Calculations on Al₂C₄As₂N₂H₁₆S₇ in C2/c with r2SCAN+rVV10 yield a magnetization M of 0.0 μB per atom.

With HSE, we obtain for TbSBr in P2₁/c (remark: 4f levels left out) a theoretical band gap of 3.6 eV.

With r2SCAN+rVV10, we obtain for Rb₂SnP₂ in Ibam a magnetization M of 0.0 μB per atom.

With Boltzmann equation in PBEsol, we obtain for ThW₂O₈ in C2/c (temperature: 300) a PBEsol-BTE ⟨κ_lat⟩ at 300 K of 0.899 W/m·K, a PBEsol Boltzmann-transport lattice thermal conductivity κ_l along the lowest-κ direction at 300 K of 0.77 W/m·K, a max/min anisotropy ratio of κ_lat at 300 K from Boltzmann transport calculations using the PBEsol functional of 1.40, a mean frequency-normalised phonon broadening at 300 K from Boltzmann transport with the PBEsol functional of 7.14 % and a relative contribution of phonon coherences to the lattice thermal conductivity at 300 K (BTE, PBEsol) of 40.78 %.

With r²SCAN, we obtain for ScTaC₂ in R-3m a shear elastic modulus of 189 GPa and an elastic modulus (E) of 450 GPa.

With AMSET without the carriers' screening of phonons (r2SCAN's bands fitted to HSE06's, with spin-orbit coupling), we obtain for Na₃BP₂ in P2₁/c a ratio of POP to total scattering rate for holes in the pristine crystal at T = 600 K of 97 %, an AMSET p-type PF_best/PF_worst at 600 K and the optimal doping for the best axis of 4.0, a p-type PF_max (AMSET, best axis, 600 K) of 3.1 μW/(cm K²), a p-type conductivity at p = 10¹⁹ cm⁻³ and 600 K (AMSET) of 3 S/cm and a hole drift mobility μ computed using AMSET at a carrier density of 10¹⁹ cm⁻³ and 600 K of 2 cm²/(V s).

With r²SCAN, we obtain for SnMoO₄ in I4₁md a magnetization M of 0.3 μB per atom.

With r²SCAN, we obtain for a (105) slab of Sc₃As₂Se in Immm an E_vac − E_F of 3.4 eV.

Calculations on Fe2P-type Pt₂Ge with r²SCAN yield an rms electron velocity at the Fermi level of 7.51 10⁵ m/s.

With the bands' velocities (r2SCAN, with PBEsol's spin-orbit correction), we obtain for Sc₂AsTe in P6₃/mmc (spin-orbit: if heavy) a Drude plasma energy at the r2SCAN level, with any correction for the spin-orbit interaction of 3.27 eV.

With r²SCAN, we obtain for 2H-YCuO2 in P63/mmc a ΔE_f of -2.6 eV/atom.

With r²SCAN, we obtain for BiIrO₄ in P2₁/c (remark: the magnetic order is undecided) a maximum local magnetic moment of 0.39 μB, a magnetization of 0.00 T, a magnitude of the spin polarisation P at the Fermi energy of 0.00 % and an energetic preference for ferromagnetism over the lowest-lying alternative ordering of -3 meV per magnetic atom.

Calculations on ordered Mg₀.₅Cd₀.₂₅Zn₀.₂₅S in Pmn2₁ (temperature: 300) with Boltzmann equation in r2SCAN yield a mean κ_lat at T = 300 K obtained by solving the phonon Boltzmann equation with r2SCAN force constants of 8.08 W/m·K, a lowest directional κ_L at 300 K (r2SCAN) of 6.51 W/m·K, a lattice thermal conductivity anisotropy ratio κ_max/κ_min at 300 K (BTE, r2SCAN) of 1.47, an average phonon linewidth-to-frequency ratio at 300 K from the Boltzmann transport equation with r2SCAN of 1.22 % and an off-diagonal share of the lattice thermal conductivity at 300 K from r2SCAN Boltzmann transport of 1.80 %.

With r2SCAN, with independent particles, we obtain for GdCu2In in Fm-3m an imaginary part of the film's refractive index at 365 nm of 2.11 and an optical constant n of the film at a wavelength of 365 nm of 2.82.

Calculations on the (110) surface of K2HfTe3 in C2/m with r²SCAN yield an E_surf of 0.3 J/m^2.

Calculations on Zr₄ON₃ in Pm-3m with optB86b-vdW yield an atomic volume of 12 Å³ per atom.